{"compound": "m-HfO2", "system": "Ir on the Hf site (Ir_Hf), overall spin moment 1 μB when the defect charge is 0, 0 μB when it is -1", "method": "HISS", "mass-weighted structural difference ΔQ = (Σ m_i ΔR_i²)^½ between charge states 0 and -1 [amu^½ Å]": 1.65, "peak atomic displacement for the 0/-1 charge-state pair [angstrom]": 0.10}
{"compound": "beta-Si3N4", "space_group": "P63/m", "system": "Se on the N site (Se_N), N sublattice position coordinated by 3 Si atoms, mean separation 1.73 Å, total spin magnetization 1 μB (charge state 0), 0 μB (charge state -1)", "method": "HISS", "remark": "one charge is never the lowest (negative U)", "mass-weighted structural difference ΔQ = (Σ m_i ΔR_i²)^½ between charge states 0 and -1 [amu^½ Å]": 2.25, "peak atomic displacement for the 0/-1 charge-state pair [angstrom]": 0.38}
{"compound": "4H-SiC", "space_group": "P63mc", "system": "S on Si's site, on the quasi-cubic site of Si, net spin 1 μB at charge +1 and 0 μB at charge 0", "method": "DD-r2SCAN", "remark": "the same atoms are lower as another defect", "mass-weighted structural difference ΔQ = (Σ m_i ΔR_i²)^½ between charge states +1 and 0 [amu^½ Å]": 0.91, "peak atomic displacement for the +1/0 charge-state pair [angstrom]": 0.11}